Calculated properties

| Compound | Symmetry | Method | Remark | Enthalpy of mixing ΔH_mix from the F222 end members HfZrSi₄ and HfTaSi₄ [meV atom⁻¹] |
|---|---|---|---|---|
| Hf₂ZrTaSi₈ | C222 | WC | doubtful: it includes the strain energy of another functional's geometry | -2.682 |